DFT results

According to DD-r²SCAN, the Ba_Hf–F_O complex in m-HfO2 (O site with 3 Hf ligands, mean bond length 2.08 Å, net spin moment 0 μB when the charge is +1 and 1 μB when it is 0) (remark: one charge is never the lowest (negative U); the host also self-traps holes; such values missed their lab check) has a Franck-Condon photoionization energy for hole release from charge +1 of 5.93 eV.

At the DD-r²SCAN level, Rh_Hf in HfZrO4 [Pc, No. 7] (μ_tot(q = -4) = 1 μB, μ_tot(q = -5) = 0 μB, q = -5 in a metastable atomic configuration) (remark: it has rearranged away from the named sites; one charge is never the lowest (negative U); such values missed their lab check) shows a vertical optical transition energy for electron ionization at q = -5 of 1.89 eV.

At the DFT-HSE06 level, the C_O–V_O complex in monoclinic Ga2O3 (on O bonded to 3 Ga at 1.91 Å on average and O bonded to 4 Ga at 2.01 Å on average, magnetization 1 μB per cell at charge -1 and 0 μB per cell at charge -2, not the lowest-energy form at charge -2) (remark: one charge is never the lowest (negative U); such energies were too low in their lab check) shows a vertical optical transition energy for electron ionization at q = -2 of 1.41 eV.

According to DFT-HSE06, the As_Si–P_C complex in 4H-SiC (hexagonal (h) C site and quasicubic (k) Si site, spin moment 0 μB (q = +2) and 1 μB (q = +1), metastable at q = +2) (remark: the same atoms are lower as another defect; one charge is never the lowest (negative U); the pair isn't bound at some charges; such energies were too low in their lab check) has a vertical optical transition energy for electron ionization at q = +1 of 1.34 eV and a vertical PL energy, valence band hole captured by the defect at q = +1 of 1.80 eV.